With PBEsol on HSE06 bands + spin-orbit coupling, we obtain for ordered Si<sub>0.5</sub>Ge<sub>0.5</sub> [Imm2, orthorhombic] (under biaxial strain of -1.6% in the (001) plane) (remark: doubtful) an electron mobility averaged over all directions at 300 K of 5604 cm²/Vs, a directionally averaged electron mobility in the plane of the applied strain at T = 300 K of 4866 cm²/Vs and an electron mobility perpendicular to the strained plane at 300 K of 7079 cm²/Vs.
When In0.5Ga0.5P (alloy, F-43m) is measured, the electron mobility is 3000 cm²/(V s) (2e+15 carriers per cm³, 300 K, undoped, n-type), the electron mobility is 3000 cm²/(V s) (2e+15 carriers per cm³, 300 K, n-type, undoped) and the hole mobility is 40 cm²/(V s) (1e+18 carriers per cm³, 300 K, p-type, Zn-doped). Calculations on CuPt-type In<sub>0.5</sub>Ga<sub>0.5</sub>P with PBEsol on HSE06 bands + spin-orbit coupling yield an electron mobility averaged over all directions at 300 K of 2427 cm²/Vs, a 300 K electron mobility parallel to the basal plane of 2642 cm²/Vs, a c-axis electron mobility at 300 K of 1995 cm²/Vs, a μ<sub>h</sub> (300 K, directional average) of 215.7 cm²/Vs, a hole mobility within the (001) plane at 300 K of 277.7 cm²/Vs and a 300 K hole mobility along the crystallographic c axis of 91.82 cm²/Vs.
With PBEsol on HSE06 bands + spin-orbit coupling, we obtain for InAl2N3 [P-3m1] (+0.8% uniaxial strain along [11-20]) an electron mobility averaged over all directions at 300 K of 472.1 cm²/Vs, a longitudinal electron mobility (parallel to stress, 300 K) of 468.9 cm²/Vs, an electron mobility μ<sub>e</sub> at 300 K averaged over directions normal to the stress axis of 473.6 cm²/Vs, a μ<sub>h</sub> (300 K, directional average) of 53.39 cm²/Vs, a μ<sub>p</sub> (∥ stress, 300 K) of 21.10 cm²/Vs and a μ<sub>p</sub> (⊥ stress, avg., 300 K) of 69.53 cm²/Vs.
With PBEsol on HSE06 bands + spin-orbit coupling, we obtain for wurtzite BeS (at 8 gigapascals) (remark: doubtful) an electron mobility averaged over all directions at 300 K of 872.2 cm²/Vs, a 300 K electron mobility parallel to the basal plane of 696.5 cm²/Vs and a c-axis electron mobility at 300 K of 1224 cm²/Vs.
Calculations on Al2AsSb [R3m] (+1% uniaxial strain along [0001]) with PBEsol on HSE06 bands + spin-orbit coupling yield an electron mobility averaged over all directions at 300 K of 3040 cm²/Vs, a longitudinal electron mobility (parallel to stress, 300 K) of 2715 cm²/Vs, an electron mobility μ<sub>e</sub> at 300 K averaged over directions normal to the stress axis of 3203 cm²/Vs, a μ<sub>h</sub> (300 K, directional average) of 644.6 cm²/Vs, a μ<sub>p</sub> (∥ stress, 300 K) of 131.6 cm²/Vs and a μ<sub>p</sub> (⊥ stress, avg., 300 K) of 901.1 cm²/Vs.
In experiments on SnS2 (P-3m1), the electron mobility is 50 cm²/(V s) (single crystal). Calculations on 2H-SnS2 [P-3m1] with PBEsol on HSE06 bands + spin-orbit coupling yield an electron mobility averaged over all directions at 300 K of 53.44 cm²/Vs, a 300 K electron mobility parallel to the basal plane of 63.32 cm²/Vs and a c-axis electron mobility at 300 K of 33.68 cm²/Vs.
With PBEsol on HSE06 bands + spin-orbit coupling, we obtain for KGaSi [P-6m2, hexagonal] an electron mobility averaged over all directions at 300 K of 179.9 cm²/Vs, a 300 K electron mobility parallel to the basal plane of 225.2 cm²/Vs, a c-axis electron mobility at 300 K of 89.20 cm²/Vs, a μ<sub>h</sub> (300 K, directional average) of 285.1 cm²/Vs, a hole mobility within the (001) plane at 300 K of 387.3 cm²/Vs and a 300 K hole mobility along the crystallographic c axis of 80.79 cm²/Vs.
Calculations on Sc<sub>2</sub>GaAlN<sub>4</sub> [I-4, tetragonal] (under biaxial strain of +1.6% in the (001) plane) with PBEsol on HSE06 bands + spin-orbit coupling yield an electron mobility averaged over all directions at 300 K of 55.46 cm²/Vs, a directionally averaged electron mobility in the plane of the applied strain at T = 300 K of 56.66 cm²/Vs and an electron mobility perpendicular to the strained plane at 300 K of 53.07 cm²/Vs.
With PBEsol on HSE06 bands + spin-orbit coupling, we obtain for SrAl<sub>2</sub>C<sub>2</sub> [P-3m1, trigonal] an electron mobility averaged over all directions at 300 K of 182.5 cm²/Vs, a 300 K electron mobility parallel to the basal plane of 226.1 cm²/Vs, a c-axis electron mobility at 300 K of 95.44 cm²/Vs, a directionally averaged electron mobility in the plane of the applied strain at T = 300 K of 226.1 cm²/Vs, an electron mobility perpendicular to the strained plane at 300 K of 95.44 cm²/Vs and a μ<sub>h</sub> (300 K, directional average) of 58.38 cm²/Vs.
With PBEsol on HSE06 bands + spin-orbit coupling, we obtain for GaAl<sub>2</sub>N<sub>3</sub> [Imm2, orthorhombic] an electron mobility averaged over all directions at 300 K of 466.6 cm²/Vs and a μ<sub>h</sub> (300 K, directional average) of 37.65 cm²/Vs.
Calculations on ordered MgS<sub>0.5</sub>Se<sub>0.5</sub> [R-3m, rhombohedral] with PBEsol on HSE06 bands + spin-orbit coupling yield an electron mobility averaged over all directions at 300 K of 138.5 cm²/Vs, a 300 K electron mobility parallel to the basal plane of 139.2 cm²/Vs, a c-axis electron mobility at 300 K of 137.2 cm²/Vs, a μ<sub>h</sub> (300 K, directional average) of 34.49 cm²/Vs, a hole mobility within the (001) plane at 300 K of 48.72 cm²/Vs and a 300 K hole mobility along the crystallographic c axis of 6.037 cm²/Vs.
Calculations on NaSr2SbO [P4/mmm] with PBEsol on HSE06 bands + spin-orbit coupling yield an electron mobility averaged over all directions at 300 K of 192.4 cm²/Vs, a 300 K electron mobility parallel to the basal plane of 150.8 cm²/Vs, a c-axis electron mobility at 300 K of 275.7 cm²/Vs, a μ<sub>h</sub> (300 K, directional average) of 172.9 cm²/Vs, a hole mobility within the (001) plane at 300 K of 92.55 cm²/Vs and a 300 K hole mobility along the crystallographic c axis of 333.7 cm²/Vs.
Calculations on Al3PAs2 [I-4m2] (+1% biaxial strain in the (001) plane) with PBEsol on HSE06 bands + spin-orbit coupling yield an electron mobility averaged over all directions at 300 K of 596.5 cm²/Vs, a directionally averaged electron mobility in the plane of the applied strain at T = 300 K of 749.6 cm²/Vs, an electron mobility perpendicular to the strained plane at 300 K of 290.1 cm²/Vs, a μ<sub>h</sub> (300 K, directional average) of 205.1 cm²/Vs, a mean mobility of holes parallel to the strained plane at 300 K of 193.7 cm²/Vs and a hole mobility perpendicular to the strained plane at 300 K of 227.9 cm²/Vs.
Calculations on ordered Sc<sub>0.5</sub>Al<sub>0.5</sub>N [P-4m2, tetragonal] (under biaxial strain of +2% in the (110) plane) with PBEsol on HSE06 bands + spin-orbit coupling yield an electron mobility averaged over all directions at 300 K of 306.8 cm²/Vs, a directionally averaged electron mobility in the plane of the applied strain at T = 300 K of 291.4 cm²/Vs, an electron mobility perpendicular to the strained plane at 300 K of 337.7 cm²/Vs, a μ<sub>h</sub> (300 K, directional average) of 52.52 cm²/Vs, a mean mobility of holes parallel to the strained plane at 300 K of 66.85 cm²/Vs and a hole mobility perpendicular to the strained plane at 300 K of 23.88 cm²/Vs.
In experiments on unstrained CdSe (zincblende, F-43m), the hole mobility is 10 cm²/(V s) (intrinsic). In experiments on unstrained CdSe (β, F-43m), the electron mobility is 500 cm²/(V s) (single crystal, 300 K, largest measured, nearly pure). With PBEsol on HSE06 bands + spin-orbit coupling, we obtain for cubic CdSe [F-43m, cubic] (ε_[111] = -3%, uniaxial) an electron mobility averaged over all directions at 300 K of 771.2 cm²/Vs, a longitudinal electron mobility (parallel to stress, 300 K) of 759.5 cm²/Vs, an electron mobility μ<sub>e</sub> at 300 K averaged over directions normal to the stress axis of 777.0 cm²/Vs, a μ<sub>h</sub> (300 K, directional average) of 69.45 cm²/Vs, a μ<sub>p</sub> (∥ stress, 300 K) of 127.3 cm²/Vs and a μ<sub>p</sub> (⊥ stress, avg., 300 K) of 40.54 cm²/Vs.
Calculations on MgHfN<sub>2</sub> [R-3m, rhombohedral] (at 5 gigapascals) with PBEsol on HSE06 bands + spin-orbit coupling yield an electron mobility averaged over all directions at 300 K of 306.2 cm²/Vs, a 300 K electron mobility parallel to the basal plane of 312.4 cm²/Vs, a c-axis electron mobility at 300 K of 293.9 cm²/Vs, a μ<sub>h</sub> (300 K, directional average) of 96.69 cm²/Vs, a hole mobility within the (001) plane at 300 K of 112.6 cm²/Vs and a 300 K hole mobility along the crystallographic c axis of 64.83 cm²/Vs.
Calculations on GaAlB<sub>2</sub>N<sub>4</sub> [R3m, rhombohedral] with PBEsol on HSE06 bands + spin-orbit coupling yield an electron mobility averaged over all directions at 300 K of 214.5 cm²/Vs, a 300 K electron mobility parallel to the basal plane of 185.3 cm²/Vs, a c-axis electron mobility at 300 K of 272.8 cm²/Vs, a μ<sub>h</sub> (300 K, directional average) of 28.67 cm²/Vs, a hole mobility within the (001) plane at 300 K of 41.80 cm²/Vs and a 300 K hole mobility along the crystallographic c axis of 2.396 cm²/Vs.
Calculations on AlBN2 [P3m1] (+6.75% shear strain between [11-20] and [1-100]) with PBEsol on HSE06 bands + spin-orbit coupling yield an electron mobility averaged over all directions at 300 K of 84.26 cm²/Vs.
Experimentally, unstrained AlN (P63mc) has an electron mobility of 426 cm²/(V s). Experimentally, unstrained AlN (wurtzite, P63mc) has a hole mobility of 14 cm²/(V s) (highest value). Calculations on wurtzite AlN [P63mc] (+1.5% shear strain between [1-100] and [11-20]) with PBEsol on HSE06 bands + spin-orbit coupling yield an electron mobility averaged over all directions at 300 K of 841.4 cm²/Vs and a μ<sub>h</sub> (300 K, directional average) of 71.04 cm²/Vs.
Calculations on Hf<sub>2</sub>TiSnC<sub>4</sub> [P3m1, trigonal] with PBEsol on HSE06 bands + spin-orbit coupling yield an electron mobility averaged over all directions at 300 K of 128.8 cm²/Vs, a 300 K electron mobility parallel to the basal plane of 84.59 cm²/Vs and a c-axis electron mobility at 300 K of 217.3 cm²/Vs.
With PBEsol on HSE06 bands + spin-orbit coupling, we obtain for CsLiCdS<sub>2</sub> [P3m1, trigonal] an electron mobility averaged over all directions at 300 K of 117.1 cm²/Vs, a 300 K electron mobility parallel to the basal plane of 130.2 cm²/Vs and a c-axis electron mobility at 300 K of 90.83 cm²/Vs.
With PBEsol on HSE06 bands + spin-orbit coupling, we obtain for GaBP2 [Pmc21] an electron mobility averaged over all directions at 300 K of 572.0 cm²/Vs and a μ<sub>h</sub> (300 K, directional average) of 833.0 cm²/Vs.
Calculations on ZnSiN<sub>2</sub> [R-3m, rhombohedral] (ε_[11-20] = -0.5%, uniaxial) with PBEsol on HSE06 bands + spin-orbit coupling yield an electron mobility averaged over all directions at 300 K of 135.8 cm²/Vs, a longitudinal electron mobility (parallel to stress, 300 K) of 126.5 cm²/Vs and an electron mobility μ<sub>e</sub> at 300 K averaged over directions normal to the stress axis of 140.4 cm²/Vs.
Calculations on ZrGeO<sub>4</sub> [Cmmm, orthorhombic] (ε_[100] = -0.75%, uniaxial) with PBEsol on HSE06 bands + spin-orbit coupling yield an electron mobility averaged over all directions at 300 K of 190.7 cm²/Vs, a longitudinal electron mobility (parallel to stress, 300 K) of 191.2 cm²/Vs and an electron mobility μ<sub>e</sub> at 300 K averaged over directions normal to the stress axis of 190.4 cm²/Vs.